First-principles data

| Compound | System | Functional | D(E) averaged from about 0.2 eV below to about 0.2 eV above EF [states/eV per atom] |
|---|---|---|---|
| HfTaS2Te2 | 2D form | r2SCAN+rVV10 | 0.463 |